DFT results

- rhombohedral ordered Al0.5Ga0.5N (space group R-3m): PET-OMAD-S+D3(BJ) (machine-learned potential) relative energy vs. P-3m1 ordering 5.416 meV atom⁻¹